First-principles data

monoclinic P21/c ZrO2 with 6.25% cation-site Al doping and 1.56% of O sites vacant for charge compensation, film constrained in plane to the (001) net of the polar phase, biaxially strained by -1%, own lowest-energy orientation, alloy modeled by one Zr30Al2O63 SQS by r2SCAN+rVV10 -> density 5.762 g/cm³, effective polar phonon frequency 357 cm-1
dehydrated amorphous SiO2 with strained, exposed Si sites and 1.4 free OH/nm², C atom (in C6H16HfN2; bonded to 3 H and N; C-N 1.47 Å) of reacted Hf(NEtMe)4 (split into C6H16HfN2 (on O and Si) and 2 × C3H8N (on Si)), surface coverage 0.69 nm⁻² by r2SCAN ΔSCF on r2SCAN+rVV10 geometries (remark: not checked against measurements; one small patch, and a learned potential made the glass; the surface is metastable, as it has a lower form; other products may be lower) -> core-level C 1s binding-energy shift (relative to C bonded to 3 H and N in gaseous Hf(NEtMe)4) -0.11 eV, initial-state part of the C 1s shift (relative to C bonded to 3 H and N in gaseous Hf(NEtMe)4) 0.56 eV, final-state (screening) part of the C 1s shift (relative to C bonded to 3 H and N in gaseous Hf(NEtMe)4) -0.67 eV